Computed values

| Formula | Space group | experiment | Functional | Result |
|---|---|---|---|---|
| GaLiSi$_{2}$O$_{6}$ clinopyroxene | C2/c, #15 | - | DFT-r2SCAN | ρ 3.74 g/cm^3; energy above the convex hull of competing phases 13 meV per atom; cohesive energy per atom 5.79 eV atom⁻¹ |
| zinc-blende CdTe | F-43m, #216 | density 5.86 g/cm³ (cubic), cohesive energy 99 kcal/mol, or 2.15 eV per atom | r²SCAN+rVV10 | ρ 5.75 g/cm^3; energy above the convex hull of competing phases -287 meV per atom; cohesive energy per atom 2.43 eV atom⁻¹ |
| Cs3Al11O18 | P-3m1 | - | r²SCAN+rVV10 | ρ 4.17 g/cm^3; energy above the convex hull of competing phases 54 meV per atom; cohesive energy per atom 6.08 eV atom⁻¹ |
| SnCuNi$_{4}$CsS$_{2}$ | P4/mmm, #123 | - | r²SCAN+rVV10 | ρ 6.81 g/cm^3; energy above the convex hull of competing phases 21 meV per atom; cohesive energy per atom 4.30 eV atom⁻¹; D(E$_{F}$) 0.60 per eV per atom |
| Ni$_{4}$Ge$_{3}$As | Pm, #6 | - | DFT-PBEsol | ρ 8.25 g/cm^3; energy above the convex hull of competing phases 9 meV per atom; D(E$_{F}$) 0.40 per eV per atom |
| LaSrN$_{3}$ | Cmcm, #63 | - | DFT-r2SCAN | ρ 5.17 g/cm^3; energy above the convex hull of competing phases 108 meV per atom; cohesive energy per atom 4.92 eV atom⁻¹ |
| Al$_{2}$Cu$_{11}$Ba | Ibam, #72 | - | DFT-r2SCAN | ρ 7.31 g/cm^3; energy above the convex hull of competing phases 24 meV per atom; cohesive energy per atom 3.82 eV atom⁻¹; D(E$_{F}$) 0.41 per eV per atom |
| PtRuFeGe | Pmn2$_{1}$, #31 | - | DFT-r2SCAN | ρ 12.67 g/cm^3; energy above the convex hull of competing phases 181 meV per atom; cohesive energy per atom 5.28 eV atom⁻¹; D(E$_{F}$) 0.48 per eV per atom |
| rock-salt BaO | Fm-3m, #225 | density 5.992 g/cm³ (cubic, single crystal, 298 K), cohesive energy 983 kJ/mol (298 K, standard enthalpy of atomisation) | r²SCAN+rVV10 | ρ 6.06 g/cm^3; energy above the convex hull of competing phases -513 meV per atom; cohesive energy per atom 5.37 eV atom⁻¹ |
| AlCuLi | P-3m1, #164 | - | DFT-r2SCAN | ρ 3.99 g/cm^3; cohesive energy per atom 3.16 eV atom⁻¹; D(E$_{F}$) 0.215 per eV per atom |
| SnMgS$_{2}$ | R-3m, #166 | - | r²SCAN+rVV10 | ρ 4.08 g/cm^3; energy above the convex hull of competing phases 124 meV per atom; cohesive energy per atom 3.85 eV atom⁻¹ |
| PbSb2Te4 | R-3m | - | r²SCAN+rVV10 | ρ 6.87 g/cm^3; energy above the convex hull of competing phases 7 meV per atom; cohesive energy per atom 2.90 eV atom⁻¹ |
| IrNi$_{4}$B$_{3}$ | I4/mcm, #140 | - | DFT-r2SCAN | ρ 10.43 g/cm^3; energy above the convex hull of competing phases 162 meV per atom; cohesive energy per atom 5.66 eV atom⁻¹; D(E$_{F}$) 0.53 per eV per atom |
| Hf$_{8}$N | P2/m, #10 | - | DFT-r2SCAN | ρ 13.18 g/cm^3; energy above the convex hull of competing phases 12 meV per atom; cohesive energy per atom 6.65 eV atom⁻¹; D(E$_{F}$) 0.50 per eV per atom |
| SbTeO$_{3}$Cl | Pnma, #62 | - | r²SCAN+D4 | ρ 5.03 g/cm^3; energy above the convex hull of competing phases -17 meV per atom |
| Hf$_{2}$Te$_{3}$ | P3m1, #156 | - | r²SCAN+D4 | ρ 8.96 g/cm^3; energy above the convex hull of competing phases 100 meV per atom; D(E$_{F}$) 0.69 per eV per atom |
| CsSi$_{3}$P$_{2}$ | Cmc2$_{1}$, #36 | - | r²SCAN+rVV10 | ρ 3.18 g/cm^3; energy above the convex hull of competing phases 32 meV per atom; cohesive energy per atom 4.05 eV atom⁻¹ |
| Sb$_{7}$Te | P3m1, #156 | - | r²SCAN+rVV10 | ρ 6.12 g/cm^3; energy above the convex hull of competing phases 114 meV per atom; cohesive energy per atom 2.67 eV atom⁻¹; D(E$_{F}$) 0.32 per eV per atom |
| W$_{9}$C$_{4}$ | R32, #155 | - | DFT-r2SCAN | ρ 17.06 g/cm^3; energy above the convex hull of competing phases 119 meV per atom; cohesive energy per atom 7.85 eV atom⁻¹; D(E$_{F}$) 0.39 per eV per atom |
| Ag$_{2}$Ba$_{2}$O$_{5}$ | Pbam, #55 | - | DFT-r2SCAN | ρ 6.78 g/cm^3; energy above the convex hull of competing phases 65 meV per atom; cohesive energy per atom 4.09 eV atom⁻¹ |
| Li2Ti4N5 | P-3m1 | - | DFT-r2SCAN | ρ 4.56 g/cm^3; cohesive energy per atom 5.78 eV atom⁻¹; D(E$_{F}$) 0.259 per eV per atom |
| CaAu3Cd2 | P63/mmc | - | DFT-r2SCAN | ρ 11.28 g/cm^3; energy above the convex hull of competing phases 18 meV per atom; cohesive energy per atom 2.90 eV atom⁻¹; D(E$_{F}$) 0.30 per eV per atom |
| Cu$_{9}$Na | P4/nmm, #129 | - | DFT-r2SCAN | ρ 7.02 g/cm^3; energy above the convex hull of competing phases 65 meV per atom; cohesive energy per atom 3.55 eV atom⁻¹; D(E$_{F}$) 0.32 per eV per atom |
| Ga$_{6}$Ag$_{7}$Te$_{13}$ | C222$_{1}$, #20 | - | DFT-r2SCAN | ρ 5.89 g/cm^3; energy above the convex hull of competing phases 12 meV per atom; cohesive energy per atom 2.87 eV atom⁻¹; D(E$_{F}$) 0.17 per eV per atom |